Calculated properties

monoclinic HfO<sub>2</sub>, Si–Sr defect pair (Si<sub>Hf</sub>–Sr<sub>Hf</sub>), charge -1, spin 1/2, about C1 symmetry, nucleus: Hf with 7 O at 2.05 to 2.23 Å, 2.16 Å from the atom with the most spin | PBEsol on HSE06 geometries (remark: this charge is never the stable one; the isotropic part lacks core polarization) | isotropic ¹⁷⁷Hf hyperfine coupling a: -8.48 MHz | axial ¹⁷⁷Hf hyperfine coupling b (A∥ = a + 2b): -0.40 MHz